Computed values

Formula & Symmetry & Case & Theory & Remark & Result \\
\hline
α-Al2O3 & - & substitutional Mo on the Al site, net spin 1 μB at charge +2 and 2 μB at charge +1 & HISS & - & mass-weighted displacement ΔQ between the charge states (+2/+1) 1.20 amu^½ Å; largest displacement of an atom between the charge states (+2/+1) 0.13 Å \\
4H-SiC & - & substitutional Fe on the Si site, on the hexagonal site of Si, net spin 4 μB at charge 0 and 5 μB at charge -1 & DD-r2SCAN & - & mass-weighted displacement ΔQ between the charge states (0/-1) 0.62 amu^½ Å; largest displacement of an atom between the charge states (0/-1) 0.05 Å \\
wurtzite ZnO & - & substitutional Ni on the Zn site, net spin 3 μB at charge +1 and 2 μB at charge 0 & DD-r2SCAN & - & mass-weighted displacement ΔQ between the charge states (+1/0) 1.57 amu^½ Å; largest displacement of an atom between the charge states (+1/0) 0.18 Å \\
monoclinic HfO2 & P21/c & Sr on Hf's site next to a vacancy of O, on the O site with 3 Hf neighbours at a mean 2.08 Å, net spin 0 μB at charge +2 and 1 μB at charge +1, in a metastable form at charge +1 & HSE06 & one charge is never the lowest (negative U) & mass-weighted displacement ΔQ between the charge states (+2/+1) 3.54 amu^½ Å; largest displacement of an atom between the charge states (+2/+1) 0.30 Å \\
Mg1 O1 & Fm-3m & substitutional Au on the Mg site, net spin 2 μB at charge +1 and 1 μB at charge 0 & HISS & the spin is unsure & mass-weighted displacement ΔQ between the charge states (+1/0) 1.60 amu^½ Å; largest displacement of an atom between the charge states (+1/0) 0.21 Å \\
monoclinic ZrO2 & - & substitutional Ir on the Zr site, net spin 3 μB at charge +2 and 2 μB at charge +1 & HISS & the spin is unsure & mass-weighted displacement ΔQ between the charge states (+2/+1) 1.69 amu^½ Å; largest displacement of an atom between the charge states (+2/+1) 0.16 Å \\
hydrogen interstitial close to the amorphous La2O3/amorphous SiO2 interface & - & 3.5 Å into the amorphous SiO2 from interface 2, bonded to 1 O at charge +1, bonded to 1 Si at charge -1 & HSE06 & one site in one model; a metastable level; not converged with the cell's size; its depth differs with its charge; this method missed its lab check; includes rebonding & mass-weighted displacement ΔQ between the charge states (0/-1) 19.8 amu^½ Å \\
cubic InP & F-43m & native In interstitial, net spin 0 μB at charge +3 and 1 μB at charge +2 & HISS & - & mass-weighted displacement ΔQ between the charge states (+3/+2) 1.45 amu^½ Å; largest displacement of an atom between the charge states (+3/+2) 0.06 Å \\
O vacancy near the o-HfO2(100)/a-SiO2 interface & - & 5.7 Å into the orthorhombic HfO2 from interface 2, at a site bonded to 3 Hf & HSE06 & one site in one model; this method missed its lab check & mass-weighted displacement ΔQ between the charge states (0/-2) 6.9 amu^½ Å \\
alpha-quartz SiO2 & P3221 & Mg on Si's site next to a vacancy of O, net spin 0 μB at charge 0 and 1 μB at charge -1, in a metastable form at charge -1 & r2SCAN & - & mass-weighted displacement ΔQ between the charge states (0/-1) 10.36 amu^½ Å; largest displacement of an atom between the charge states (0/-1) 1.02 Å \\
wurtzite GaN & P6_3mc & Al-Zn pair (Al_Ga–Zn_Ga), net spin 1 μB at charge 0 and 0 μB at charge -1 & HISS & - & mass-weighted displacement ΔQ between the charge states (0/-1) 2.62 amu^½ Å; largest displacement of an atom between the charge states (0/-1) 0.26 Å \\
C_Si close to the SiO2–Si3N4 interface & - & 1.8 Å into the amorphous SiO2 from interface 2, at a site bonded to 1 N + 3 O & HSE06 & one site in one model; includes a wider rearrangement of the stack; its depth differs with its charge; this method missed its lab check; includes rebonding & mass-weighted displacement ΔQ between the charge states (0/-2) 18.1 amu^½ Å \\
cubic diamond (C) & - & As-H pair (As_C–H_i), net spin 0 μB at charge +2 and 1 μB at charge +1 & r2SCAN & the pair isn't bound at some charges & mass-weighted displacement ΔQ between the charge states (+2/+1) 1.18 amu^½ Å; largest displacement of an atom between the charge states (+2/+1) 0.51 Å \\
ordered Hf0.5Zr0.5O2 & Pc & Sc-vacancy pair (Sc_Hf–V_O), on the O site with 2 Hf + 2 Zr neighbours at a mean 2.19 Å, net spin 0 μB at charge -1 and 1 μB at charge -2 & r2SCAN & the pair isn't bound at some charges & mass-weighted displacement ΔQ between the charge states (-1/-2) 1.86 amu^½ Å; largest displacement of an atom between the charge states (-1/-2) 0.11 Å \\
interstitially incorporated O close to where the SiO2 film meets the Si(001) substrate in model 2 & - & 5.7 Å into the amorphous SiO2 from interface 2, bonded to 1 O + 1 Si at charge 0, bonded to 2 Si at charge -2 & HSE06 & one site in one model; this method missed its lab check; includes rebonding & mass-weighted displacement ΔQ between the charge states (0/-2) 15.0 amu^½ Å \\
w-AlN & - & Si-vacancy pair (Si_Al–V_N), net spin 1 μB at charge +3 and 0 μB at charge +2, in a metastable form at charge +3 & HISS & one charge is never the lowest (negative U); the pair isn't bound at some charges & mass-weighted displacement ΔQ between the charge states (+3/+2) 2.69 amu^½ Å; largest displacement of an atom between the charge states (+3/+2) 0.38 Å \\